First-principles data

[r²SCAN] amorphous form of InGaZnO4, 14 O atoms (those within 4 Å of the defect) at an O vacancy (charge 0; the missing O was bonded to 1 In, 1 Ga and 2 Zn; nearest metals Ga at 1.5 Å, Zn at 1.7 Å, In at 2.3 Å, Zn at 2.6 Å and Zn at 3.3 Å) (remark: not checked against measurements; a learned potential made the glass): mean initial-state O 1s binding-energy shift (relative to the same atoms without the defect) = 0.00 eV